Computed values

We ran r2SCAN on CoMoP (Pnma, orthorhombic) and found that its lattice constant a is 5.775 Å, its lattice constant b is 3.716 Å and its lattice constant c is 6.672 Å. We ran r2SCAN+SOC on a neutral N interstitial in YCu3Al2 (P6/mmm) (36-atom cell) and found that its density of states within about 0.4 eV of the Fermi level is 0.382 states/eV per atom. We ran r2SCAN on a (10-10)-oriented surface of NiAs-type PdTe (thickness t = 3.6 Å) and found that its calculated band gap is 0.00 eV. When bulk PdTe (NiAs type, P63/mmc) is measured, the band gap is 0 eV (a metal, no gap). When the I_S defect in a sheet of ZrS2 (substitution level 1/24) is calculated with PBEsol, the calculated widest gap near the Fermi level is 1.025 eV and the calculated gap between filled and empty levels is 0.000 eV. When the P_S defect in Pb3SSeTe (C2/m, monoclinic) (substitution level 1/6) is calculated with SevenNet-0 (machine-learned potential), the substitution energy is 1.35 eV. When the Ni_Pd defect (site 3 of 4) in AgPd9Zr2 (P4/mmm, tetragonal) (substitution level 1/18) is calculated with PBEsol, the lattice constant a is 3.946 Å, the lattice constant c is 11.81 Å, the mean distance from the doped site to its 12 nearest neighbours is 2.756 Å and the change in volume per atom is -0.983 %. We ran HSE06 on Se substituting for O (site 2 of 4) in Cu3V2O8 (P21/c) (1 in 16) (remark: not the ground state) and found that its calculated gap between filled and empty levels is 1.871 eV, its net spin moment of the cell is 5.999 μB and its largest spin moment on one atom is 0.735 μB. When a (11-20)-oriented surface of SnAuPdSb (P3m1, trigonal) (thickness t = 4.2 Å) is calculated with r2SCAN, the surface energy is 0.62 J/m². We ran MACE-MPA-0 (machine-learned potential) on the neutral Hf_La defect in Ir2Hf2La (I4/mmm, tetragonal) (pure-element reservoirs, 25-atom supercell) and found that its formation energy is 1.48 eV. When the (010) surface of SnGeSi (Imma) (6.3 Å film, hydrogen-capped) is calculated with r2SCAN, the ionization energy is 4.22 eV. We ran AM05 on the neutral V_Mg defect (site 3 of 5) in SnInMg14 (P4/mmm, tetragonal) (pure-element reservoirs, 32-atom supercell) (remark: doubtful: it includes the strain energy of another functional's geometry) and found that its formation energy is 0.73 eV. When a neutral Hf interstitial in Hf2Zr2TaSe10 (P-3m1) (45-atom cell, from the pure elements) is calculated with rev-vdW-DF2 (remark: doubtful: it includes the strain energy of another functional's geometry), the formation energy is -0.38 eV.